Calculated properties

When LiMnAs (P4/nmm) is calculated with a test of r2SCAN's magnetic order (no splitting calculated), the average altermagnetic spin splitting (HSE06) is 0.000 eV. When orthorhombic Ca₂Fe₂O₅ (Pmn2₁) is calculated with r2SCAN+U, the largest site-resolved magnetic moment is 3.73 μ_B, the magnetic polarization J is 0.00 T and the E(lowest non-FM order) − E(FM) is -265 meV per magnetic atom. Experiment gives Ca2Fe2O5 (Pnma) an ordered moment of 4.5 μB (for Fe, 4.2 K). When CrF3 (Fd-3m) is calculated with r2SCAN+U, the calculated minimum direct band gap is 3.45 eV. We ran DFT-r2SCAN on triclinic Ca₃Rh₄CdIn₂ (P1̄) (NM calculation) and found that its formation enthalpy is -0.45 eV/atom.